Computed values

* Tb2SI2 in R-3m: rev-vdW-DF2 (remark: 4f moments left out) net moment of a free layer 0 μB per nm²
* holmium oxybromide in Pmmn: r²SCAN+rVV10 (remark: 4f moments left out) net moment of a free layer 0 μB per nm²